Calculated properties

r2SCAN+rVV10 run on HfNbONS2 (space group P2_1) finished: shear modulus = 67 GPa, E-modulus = 176 GPa
r²SCAN run on Ag3Au2In (space group R32) finished: root mean square Fermi velocity = 11.25 10⁵ m/s, plasma energy along the a direction = 7.41 eV, plasma energy along the b direction = 7.41 eV, ħω_p,c = 7.77 eV
PBE0 run on strontium pyrotantalate (Sr2Ta2O7) (space group Fd-3m) finished: low-frequency dielectric constant = 103.0
r2SCAN+rVV10 run on AgBe2AlTe4 (space group I-4) finished: crystal density = 5.30 g/cc, energy above the convex hull of competing phases = 30 meV atom⁻¹, cohesive energy (E_coh) = 3.49 eV/atom
Boltzmann equation in PET-MAD, on a structure that the potential relaxed and DFT didn't run on KScO2 (space group R-3m), temperature: 300 finished: direction-averaged lattice thermal conductivity at 300 K from the phonon BTE with a machine-learning interatomic potential = 9.24 W/(m·K), lattice thermal conductivity along the most conductive direction at 300 K from the Boltzmann transport equation with a machine-learned potential = 10.29 W/(m·K), Boltzmann-transport lattice thermal conductivity κl along the poorest-conducting direction at 300 K from a machine-learned force field = 7.14 W/(m·K), κL,max/κL,min at 300 K (MLIP, BTE) = 1.44, direction-averaged LTC in the isotopically pure limit at 300 K (MLP-based phonon BTE) = 9.30 W/(m·K), avg. phonon linewidth/frequency (300 K, BTE, ML potential) = 2.25 %
a learned potential, at 300 K with vibrations, on a structure that the potential relaxed and DFT didn't run on TiNi8Ga3 (space group P2/m) finished: volume at 300 K from a machine-learned potential including vibrational effects = 11.72 Å³/atom
HSE06 run on K6NaGeVO8 (space group P2_1) finished: calculated Eg (direct) = 4.61 eV, crystal density = 2.63 g/cc, energy above the convex hull of competing phases = 27 meV atom⁻¹
r2SCAN, for the best-conducting or the mean polarisation run on LiPd2Al4 (space group R3m) finished: energy of the lowest-lying plasmon mode for the most conducting or the mean polarization = 16.17 eV
r²SCAN run on strontium orthostannate (Sr2SnO4) (space group P-62m) finished: formation energy = -2.59 eV/atom
r2SCAN+rVV10 run on Li17Mg5Pd7Ge7Te4 (space group R3m) finished: calculated energy band gap = 0.00 eV
isotropic Eliashberg theory in r2SCAN run on CuRuSe4 (space group P2_1/c), spin-orbit: if heavy finished: r2SCAN-based isotropic Migdal–Eliashberg critical temperature corrected for spin-orbit interaction where applicable = 0.0 K
r2SCAN+rVV10 run on CdZn3(CN2)4 (space group I-42m) finished: crystal density = 3.57 g/cc, energy above the convex hull of competing phases = 31 meV atom⁻¹, cohesive energy (E_coh) = 4.82 eV/atom
r²SCAN run on hexaindium heptasulfide (In6S7) (space group P2_1/m) finished: formation energy = -0.71 eV/atom
r2SCAN's bands fitted to HSE06's (with spin-orbit coupling) run on thallium indium diselenide (TlInSe2) (space group R-3m), temperature: 600, bands: hse06, carriers: electrons, doping: 19 finished: bandgap of the input band structure (HSE06 with SOC) = 0.34 eV
r²SCAN run on MnCo (space group Pm-3m), (310) surface finished: work function = 3.97 eV
derived from perturbation theory for the dielectric response (r2SCAN) run on beta-vanadium(V) oxide finished: largest principal refractive index = 2.72, maximum principal value of the vanadium Born effective charge tensor = 7.29 e